Computed values

Q: What does MACE-MPA-0 (machine-learned potential) give for Mg2TiGeO6 [C2/m] (remark: without LO-TO splitting)?
A: The ω_max(Γ) is 676 cm^-1.

Task: estimate the hybrid DFT (HSE06) result for MnRhCoAl [P-42m].
Answer: calculated band gap 0.00 eV

Task: estimate the r²SCAN+SOC result for CoPtPd2Si5 [P3m1] (-1.5% uniaxial strain along [0001]).
Answer: volume 15.2 Å^3/atom

Q: What does hybrid DFT (HSE06) give for Cd2OSe [I-42d] (at 8 GPa)?
A: The calculated direct band gap is 0.999 eV.